Computed values

r2SCAN+rVV10 gives Cu2MgGeSe4 [Pmn2_1] a bulk modulus of 65 GPa.
r²SCAN gives K2Nb5O8 [P4/mmm] a bulk modulus of 120 GPa.